Calculated properties

HSE06 on r2SCAN geometries run on a-GaZnO (Ga:Zn = 1:1), Ga atom (bonded to 4 O; 3.47 Å from the defect) at an O vacancy holding two H (charge +2; as one H on metal and a hydroxyl; the missing O was bonded to 2 Ga and 1 Zn; nearest metals Ga at 1.9 Å, Ga at 1.9 Å, Ga at 3.5 Å, Zn at 3.8 Å and Ga at 3.8 Å) (remark: such values missed their lab check; a learned potential made the glass; includes a lasting rearrangement of the glass) finished: ⁷¹Ga quadrupolar coupling constant C_Q = 12.1 MHz
r2SCAN run on zinc-blende gallium monoarsenide, Hᵢ-Ga_As, charge -1, Cs symmetry, local vibrational mode: the highest of 3, an asymmetric Ga-H-Ga stretch (remark: the cell may be too small; rough, as the stretch pulls hard on its neighbours) finished: harmonic frequency shift on replacing the defect's hydrogen with deuterium = -550.3 cm^-1, harmonic frequency ratio r = ω(H)/ω(D) for deuterium substitution of the defect's hydrogen = 1.409
HSE06 ΔSCF on r2SCAN geometries run on 4H-SiC (P63mc), Mg on Si's site next to a vacancy of C, 4H polytype, charge 0, on the C site with 4 Si at 1.88 to 1.90 Å and the Si site with 4 C at 1.88 to 1.89 Å, atom: Si with 3 C at 1.85 to 1.86 Å, 2.0 Å from the defect (remark: such values missed their lab check; the frozen core may make Si's shifts 10 to 20% too large) finished: Si 2p BE shift referenced to the same crystallographic site in the pristine host = 0.37 eV, Si 2p core-level binding energy shift relative to the average over Si sites in the perfect crystal = 0.35 eV
r2SCAN run on a-InGaZnO (In:Ga:Zn = 5:1:6), Zn atom (bonded to 4 O; 3.97 Å from the defect) at an O vacancy with one H 3.7 Å away (charge -1; as H on metal; the missing O was bonded to 2 In and 2 Zn; the metals nearest to the vacant site are Zn at 1.8 Å, In at 2.0 Å, Zn at 2.3 Å, In at 2.7 Å and In at 3.4 Å) (remark: not checked against measurements; a learned potential made the glass; it may ionize in a larger cell; metals trap two of the electrons, and in HSE06 such forms are almost never as stable as charge +1; without the cell's charged background, about 0.2 eV higher per unit of positive charge; with the core hole its sign may differ) finished: initial-state Zn 1s core-level shift (CLS) from the mean Zn binding energy in the defect-free film = -0.02 eV, Zn 1s binding energy shift in the initial-state approximation, relative to the same atom without the defect = -0.23 eV
r2SCAN run on Mo incorporated on an interfacial Al lattice site in a commensurate Al₃Sc(111)/Ru(0001) heterostructure, solute on the most compressed Al site, 1 solute per 0.87 nm², 3:13 surface-cell match, 16.1° rotation, Ru strained 2.7% and 2.7% (remark: not checked against measurements; an idealized interface, with no sites tried inside the Ru) finished: E_seg relative to a substitutional site in bulk Al₃Sc (negative if bound) = 0.32 eV
r2SCAN on HSE06 geometries run on rutile TiO2 (P42/mnm), Mo on Ti's site, charge +1, spin 1/2, about Cs symmetry, nucleus: Mo with 6 O at 1.79 to 2.09 Å, part of the defect and with the most spin (remark: not checked against measurements; its structure isn't quite that of the measured centre) finished: ⁹⁵Mo quadrupolar coupling constant CQ = -4.56 MHz
rev-vdW-DF2 with HSE06 band edges run on rhombohedral Bi2Se3 (R-3m), Cl on Se's site, on the 6c site with 3 Bi neighbours at a mean 2.85 Å, with the pure elements as reservoirs (remark: not checked against measurements) finished: defect formation energy E^f for a mid-gap Fermi level = -1.02 eV, equilibrium charge state for a mid-gap Fermi level = 1 e
harmonic transition-state theory on RPBE//rev-vdW-DF2 run on dissociation of adsorbed CF₃ into adsorbed CF₂ and F on Ir(100) finished: 200 °C forward rate constant, log10(k/s⁻¹) = 8.9, 300 °C forward rate constant, log10(k/s⁻¹) = 9.6, 400 °C forward rate constant, log10(k/s⁻¹) = 10.0, log10 of the reverse reaction rate per site in s⁻¹ at unit coverages and 300 °C = 7.7
PBEsol on r2SCAN geometries run on Mg interstitial in a-Ru₇₀Ta₃₀, atom relaxed after insertion at the largest voids, unweighted mean over sites (remark: not checked against measurements; a learned potential made the glass) finished: solution energy with bulk magnesium as the reference state = 0.66 eV
ωB97M-V/SMD//B3LYP-D4 with no outer waters run on [Te(C₆H₄O₂)(OH)₂](aq), seesaw, singlet, ligand bound by 2 phenolic O; ligand, in any protonation state: catecholate finished: lowest Wiberg bond order from Te to the ligand's phenolic O = 0.50, highest Wiberg bond order from Te to the ligand's phenolic O = 0.66, min. Te–O(hydroxo) Wiberg bond order (WBO) = 0.66, highest Wiberg bond index (WBI) between Te and a hydroxide ligand = 0.74
HSE06 ΔSCF on r2SCAN+rVV10 geometries run on bare Si(100), with buckled dimers (p(2×2)), N atom (in C12H29N3Ta; bonded to 2 C and Ta; one of 2 alike) of reacted Ta(NtBu)(NEt2)3 (split into C12H29N3Ta (on Si) and C4H10N (on Si)), coverage 0.42 per nm² (remark: not checked against measurements; other products may be lower) finished: N 1s binding energy shift with respect to N bonded to 2 C and Ta in gas-phase TBTDET = 0.84 eV
transition-state theory on rev-vdW-DF2//r2SCAN+rVV10 run on (001)-(2×1) surface of Ge, clean away from the reaction site, reaction Al(CH3)2* → AlCH3* + CH3* (decomposition of an adsorbed fragment; the group's CH3 moves to a surface Ge atom that is three or more bonds from its site, and its Al atom bonds to a surface Ge atom that is bonded to its site) at neighbouring atoms of two dimers in one row (Ge-Al(CH3)2 and Ge-CH3), 2.56 nm² slab cell (remark: r2SCAN+rVV10 missed its lab check on barriers; a higher saddle may lie on the way; may be too high, as neighbouring dimers tilt alike at a saddle; the surface rearranged as it relaxed) finished: log10[k(300 °C)/s⁻¹], starting from an intermediate = 7.7, log10[k(400 °C)/s⁻¹], starting from an intermediate = 8.5, log10[k(500 °C)/s⁻¹], starting from an intermediate = 9.1
r2SCAN+rVV10 run on vacancy-compensated Ti-doped Zn₀.₆₇Mg₀.₃₃O in the layered hexagonal phase, kept flat, with 4.17% Ti and 4.17% vacancies per cation site, unstressed, disorder represented by a single Zn₂₈Mg₁₆Ti₂O₄₈ quasirandom cell finished: mean Bader charge on Zn atoms = 1.30 e, mean Bader charge on Mg atoms = 1.74 e, mean Bader charge on Ti atoms = 2.27 e, mean Bader charge on O atoms = -1.44 e
rev-vdW-DF2//r2SCAN+rVV10 run on m-WO₃(001), clean surface, etch step *OH + *OH → *O + H2O(g) (H2O forming from OH and a neighbouring OH; once the site has reacted with 2 HCl), lateral cell area of 1.08 nm² (remark: not checked against measurements; the initial surface may have a lower form) finished: energy change of reaction through to fully separated products = 1.18 eV
HSE06 run on O dangling bond (backed by one Si) with added H near the interface of SiO2 on Si0.5Ge0.5(001) strained to Si, a-SiO₂ side of interface 1, d = 5.5 Å (remark: one site in one model) finished: total spin magnetisation in charge state 0 = 0.00 Bohr magnetons
r2SCAN ΔSCF run on beta-trisilicon tetranitride, Hf_Si-C_Si, charge 0, atom: C with 3 N at 1.35 to 1.40 Å, part of the defect (remark: such values missed their lab check) finished: C 1s initial-state CLS vs. C_Si (q = 0) = -0.42 eV
B3LYP-D4/C-PCM run on first transition state in the aqueous oxidation of the Si-H bond of SiH(SiH3)2-H (a cluster model of silicon) by HO2⁻, 2 further explicit waters, etchant at 1 mol/L, multistep oxidation; at this point: Si-O forms finished: Si(central)–H(leaving) bond length = 1.532 Å, imaginary frequency magnitude = 75 cm^-1, silicon–oxygen separation along the forming bond = 2.279 Å, entering group–reaction centre–leaving group angle = 178 degrees
r2SCAN run on Ar at the Σ11 (332)[1-10] symmetric tilt grain boundary in bcc Mo, most stable site, one solute atom per 0.93 nm² finished: nearest Mo neighbour distance from the Ar solute = 2.57 Å, Bader charge on the Ar solute atom = -0.23 e, Voronoi cell volume of the Ar solute = 19.0 Å³
r2SCAN+rVV10 run on single Mn atom on freestanding 1H-phase MoSe₂ monolayer with both Se atoms removed from each of two neighbouring columns (remark: not checked against measurements; the path didn't fully converge; assumes that the spin changes freely; leaving the opening costs more) finished: Eb for penetration through the sheet, from the most stable site = 0.65 eV
r2SCAN run on F-43m CdTe host with nitrogen incorporated at 3.12% of the tellurium lattice positions (4.5×10²⁰ cm⁻³), periodically arranged neutral impurities, cell dimensions from r2SCAN+rVV10 for the undoped crystal, no spin-orbit interaction (remark: not checked against measurements) finished: doping-induced valence band edge shift (aligned at the host cores) = 0.002 eV, valence-band-edge spectral weight after doping = 95 %, N contribution to the valence band maximum = 2.1 %, EC(doped) − EC(undoped) with the host cores aligned = -0.217 eV, band-unfolding weight of the CBM state = 86 %, fraction of the conduction band edge state on nitrogen = 2.9 %
r2SCAN run on a-InGaO (In:Ga = 1:2), O atom (bonded to 2 In and 1 Ga; 3.18 Å from the defect) at an O vacancy holding two H (charge +2; as one H on metal and a hydroxyl; the missing O was bonded to 2 Ga; nearest metals Ga at 1.8 Å, Ga at 2.0 Å, Ga at 2.7 Å, In at 3.3 Å and In at 3.5 Å) (remark: not checked against measurements; a learned potential made the glass; without the cell's charged background, about 0.2 eV higher per unit of positive charge; with the core hole its sign may differ) finished: initial-state O 1s core-level shift (CLS) from the mean O binding energy in the defect-free film = -0.20 eV, O 1s binding energy shift in the initial-state approximation, relative to the same atom without the defect = -0.02 eV
a mean-field microkinetic model on r2SCAN+rVV10//rev-vdW-DF2 (worse than guessing on published processes) run on thermal ALD of NiSi on Ni/Si-terminated NiSi(111) from Ni(dmap)2, then SiCl4, then H2, doses: 10 Pa for 2 s then 100 Pa for 10 s then 100 Pa for 10 s, with 5 s purges, dmap: 1-dimethylamino-2-propoxide (remark: this model missed its lab check; the precursor already loosens a ligand as it lands; the model has no sink for the precursor's carbon, so any that stays limits growth; saturation is unsure, as dense layers rebuild the surface; self-limited growth, off the film's composition) finished: net GPC (Ni, 400 °C) = 3.0 atoms/nm²
r2SCAN ΔSCF on r2SCAN+rVV10 geometries run on amorphous Ta2O5 with 4.7 OH per nm², Ta atom (in Cl3Ta; bonded to 3 Cl, and to 3 O of the surface) of the adsorbed product of the step O-H* + O-TaCl4* → (O)2TaCl3* + HCl (earlier: TaCl5 binds at O-H and loses Cl as HCl), coverage 0.79 per nm² (remark: its lab check passed, but had no case like this; one small patch, and a learned potential made the glass; the surface is metastable, as it has a lower form; its calibration, in a metal, may not carry over; the product may have lower forms; less sure for a transition metal in a compound) finished: Ta 4f7/2 binding energy (referenced to the vacuum level of the adsorbate-free surface, calibrated to one measured line) = 30.65 eV
HSE06 run on alpha-gallium mononitride, Si_Ga-Fe_Ga, ground-state configuration in each charge state (remark: not checked against measurements) finished: V_rel (q = 0) = -2.8 Å³, slope of the defect formation energy versus biaxial strain in the (001) plane (tensile positive) for charge state 0 = 41 meV/%, rate of change of the formation energy with uniaxial-stress tensile strain along [100], q = 0, lowest value over orientations = -2 meV/%, strain sensitivity of the defect formation energy under [100] uniaxial tensile stress, signed maximum over orientations (q = 0) = 27 meV/%